Task: estimate the PET-OMat-S (machine-learned potential) result for Hf2Cu2PbSiAs2 (P-4m2) (in the Hf2Cu2GeSiAs2 lattice).
Answer: elastic stiffness constant C44 56.20 GPa, Poisson's ratio (Hill) 0.319, longitudinal sound velocity v_l (polycrystalline) 4.757 km s⁻¹, v_t (polycrystal) 2.452 km s⁻¹ and Θ_D (elastic) 322.4 K

Q: What does MACE-MPA-0 (machine-learned potential) give for ScAgSi (P-62m)?
A: The elastic stiffness constant C44 is 76.71 GPa, the Poisson's ratio (Hill) is 0.239, the longitudinal sound velocity v_l (polycrystalline) is 5.707 km s⁻¹, the v_t (polycrystal) is 3.344 km s⁻¹ and the Θ_D (elastic) is 421.5 K.

Task: estimate the MACE-MPA-0 (machine-learned potential) result for AuAlSnSe4 (I-4).
Answer: elastic stiffness constant C44 16.71 GPa, Poisson's ratio (Hill) 0.318, longitudinal sound velocity v_l (polycrystalline) 2.874 km s⁻¹, v_t (polycrystal) 1.485 km s⁻¹ and Θ_D (elastic) 164.2 K

Task: estimate the PET-OMat-S (machine-learned potential) result for TiRu4Al3 (P4/mmm).
Answer: elastic stiffness constant C44 101.1 GPa, Poisson's ratio (Hill) 0.292, longitudinal sound velocity v_l (polycrystalline) 6.384 km s⁻¹, v_t (polycrystal) 3.459 km s⁻¹ and Θ_D (elastic) 478.6 K

Q: What does PET-OMat-S (machine-learned potential) give for ordered Mg0.5Zn0.5Se0.75Te0.25 (P3m1)?
A: The elastic stiffness constant C44 is 15.40 GPa, the Poisson's ratio (Hill) is 0.322, the longitudinal sound velocity v_l (polycrystalline) is 4.061 km s⁻¹, the v_t (polycrystal) is 2.079 km s⁻¹ and the Θ_D (elastic) is 231.4 K.

Task: estimate the SevenNet-0 (machine-learned potential) result for BaYO6I (P312).
Answer: elastic stiffness constant C44 28.81 GPa, Poisson's ratio (Hill) 0.310, longitudinal sound velocity v_l (polycrystalline) 4.799 km s⁻¹, v_t (polycrystal) 2.517 km s⁻¹ and Θ_D (elastic) 323.5 K

Task: estimate the MACE-MPA-0 (machine-learned potential) result for Ta6FeBi2 (P-62m) (in the Ta6FeSb2 lattice).
Answer: elastic stiffness constant C44 100.0 GPa, Poisson's ratio (Hill) 0.371, longitudinal sound velocity v_l (polycrystalline) 4.523 km s⁻¹, v_t (polycrystal) 2.047 km s⁻¹ and Θ_D (elastic) 262.3 K

Task: estimate the PET-OMat-S (machine-learned potential) result for Pt7Pd2 (P-31m).
Answer: elastic stiffness constant C44 34.64 GPa, Poisson's ratio (Hill) 0.416, longitudinal sound velocity v_l (polycrystalline) 3.869 km s⁻¹, v_t (polycrystal) 1.468 km s⁻¹ and Θ_D (elastic) 198.8 K

Q: What does PET-OMat-S (machine-learned potential) give for CrCoGe (P-62m)?
A: The elastic stiffness constant C44 is 88.90 GPa, the Poisson's ratio (Hill) is 0.295, the longitudinal sound velocity v_l (polycrystalline) is 5.440 km s⁻¹, the v_t (polycrystal) is 2.933 km s⁻¹ and the Θ_D (elastic) is 414.6 K.

Q: What does PET-OMAD-S (machine-learned potential) give for Hf4NbN4 (I4/m)?
A: The elastic stiffness constant C44 is 119.3 GPa, the Poisson's ratio (Hill) is 0.257, the longitudinal sound velocity v_l (polycrystalline) is 5.662 km s⁻¹, the v_t (polycrystal) is 3.238 km s⁻¹ and the Θ_D (elastic) is 463.8 K.

Task: estimate the Stillinger-Weber (force field) result for ordered Hg0.2Cd0.8Se0.4Te0.6 (R3m).
Answer: elastic stiffness constant C44 19.69 GPa, Poisson's ratio (Hill) 0.298, longitudinal sound velocity v_l (polycrystalline) 3.458 km s⁻¹, v_t (polycrystal) 1.856 km s⁻¹ and Θ_D (elastic) 195.7 K

Q: What does SevenNet-0 (machine-learned potential) give for V2CoIrSi2 (P-4m2)?
A: The elastic stiffness constant C44 is 33.75 GPa, the Poisson's ratio (Hill) is 0.421, the longitudinal sound velocity v_l (polycrystalline) is 5.335 km s⁻¹, the v_t (polycrystal) is 1.967 km s⁻¹ and the Θ_D (elastic) is 272.6 K.

Task: estimate the PET-OMat-S (machine-learned potential) result for WNi8 (I4/mmm).
Answer: elastic stiffness constant C44 131.3 GPa, Poisson's ratio (Hill) 0.311, longitudinal sound velocity v_l (polycrystalline) 5.614 km s⁻¹, v_t (polycrystal) 2.942 km s⁻¹ and Θ_D (elastic) 437.3 K

Q: What does EAM (force field) give for Co2Ag2Ni (I4mm)?
A: The elastic stiffness constant C44 is 68.87 GPa, the Poisson's ratio (Hill) is 0.367, the longitudinal sound velocity v_l (polycrystalline) is 4.262 km s⁻¹, the v_t (polycrystal) is 1.950 km s⁻¹ and the Θ_D (elastic) is 273.5 K.

Task: estimate the MACE-MPA-0 (machine-learned potential) result for In4GeTe3 (I4/mmm).
Answer: elastic stiffness constant C44 12.89 GPa, Poisson's ratio (Hill) 0.311, longitudinal sound velocity v_l (polycrystalline) 3.094 km s⁻¹, v_t (polycrystal) 1.620 km s⁻¹ and Θ_D (elastic) 174.8 K

Task: estimate the GGA-PBEsol result for MnCo7 (P-6m2) (remark: doubtful).
Answer: elastic stiffness constant C44 115.5 GPa, Poisson's ratio (Hill) 0.262, longitudinal sound velocity v_l (polycrystalline) 6.512 km s⁻¹, v_t (polycrystal) 3.700 km s⁻¹ and Θ_D (elastic) 562.7 K